Zr3Rh5 in No. 63 was studied in DFT-r2SCAN, where its enthalpy of formation equals -0.87 eV/atom.

Cu(ClO3)2 in No. 4 was studied in r²SCAN+U, where its enthalpy of formation equals -0.14 eV/atom.

Within DFT-r2SCAN, FeGeSi30 in No. 1 is found to have an enthalpy of formation of 0.08 eV/atom.

D022-TiGa3 in I4/mmm was studied in DFT-r2SCAN, where its enthalpy of formation equals -0.40 eV/atom.

ScSb3Te6 in R-3m was studied in HSE06+D3, where its enthalpy of formation equals -0.45 eV/atom.

Within DFT-r2SCAN, SrCa2Ga4 in No. 71 is found to have an enthalpy of formation of -0.55 eV/atom.

Within DFT-r2SCAN, Sc2TaOs3 in No. 65 is found to have an enthalpy of formation of -0.55 eV/atom.

Ag2CdSnTe4 in No. 121 was studied in HSE06+D3, where its enthalpy of formation equals -0.21 eV/atom.

AgBSeS in Cc was studied in DFT-r2SCAN, where its enthalpy of formation equals -0.23 eV/atom.

BaZnO2 in P3121 was studied in HSEsol, where its enthalpy of formation equals -2.19 eV/atom.

Fe3Si in No. 221 was studied in DFT-r2SCAN, where its enthalpy of formation equals -0.20 eV/atom. In the lab, Fe3Si (Fm-3m) shows a formation enthalpy of -94.1 kJ/mol, or -0.244 eV/atom (298 K).

Within DFT-HSE06, NaCl-type GaN is found to have an enthalpy of formation of -0.08 eV/atom. When GaN (P63mc) is measured, the formation enthalpy is -37.7 kcal/mol (standard heat of formation extracted from N2 equilibrium pressure curve, equilibrium N2 pressure).

Within DFT-r2SCAN, CaThNb2O8 in C2 is found to have an enthalpy of formation of -3.39 eV/atom.

Within r²SCAN+rVV10, NdSb2 in No. 64 is found to have an enthalpy of formation of -0.97 eV/atom.

SrCa2UN4 in No. 42 was studied in DFT-r2SCAN, where its enthalpy of formation equals -1.40 eV/atom.

SrPdTeO6 in No. 149 was studied in DFT-r2SCAN, where its enthalpy of formation equals -1.52 eV/atom.

Within DFT-r2SCAN, Er2ZnGe3 in No. 69 is found to have an enthalpy of formation of -0.59 eV/atom.

Nb3C2 in No. 166 was studied in r²SCAN+rVV10, where its enthalpy of formation equals -0.66 eV/atom.

Within DFT-r2SCAN, Pd7Sb in Fm-3m is found to have an enthalpy of formation of -0.23 eV/atom.

Ca2Cu3Ga6 in P-62m was studied in DFT-r2SCAN, where its enthalpy of formation equals -0.35 eV/atom.

Within r²SCAN+U+rVV10, Cu3(OH)2F4 in P21/c is found to have an enthalpy of formation of -1.51 eV/atom.

Ta4Nb4Re in No. 139 was studied in DFT-r2SCAN, where its enthalpy of formation equals -0.13 eV/atom.

MgCd3Se4 in I-42m was studied in DFT-r2SCAN, where its enthalpy of formation equals -0.94 eV/atom.

Y4AsS2 in Cmcm was studied in DFT-r2SCAN, where its enthalpy of formation equals -1.77 eV/atom.

Within r²SCAN+rVV10, Sc4In2O9 in No. 2 is found to have an enthalpy of formation of -3.20 eV/atom.

Within DFT-r2SCAN, Sr2La2MgZr3O12 in P1 is found to have an enthalpy of formation of -3.59 eV/atom.

B1 CaPo was studied in DFT-HSE06, where its enthalpy of formation equals -1.59 eV/atom.

Within DFT-HSE06, Y2SiTe in No. 141 is found to have an enthalpy of formation of -1.24 eV/atom.

Within r²SCAN+rVV10, Ga2BiP in No. 122 is found to have an enthalpy of formation of -0.20 eV/atom.

Hf2C in No. 166 was studied in DFT-r2SCAN, where its enthalpy of formation equals -0.74 eV/atom.

Li3Ag6In in No. 11 was studied in DFT-r2SCAN, where its enthalpy of formation equals -0.14 eV/atom.

KHg12 in No. 204 was studied in DFT-r2SCAN, where its enthalpy of formation equals -0.08 eV/atom.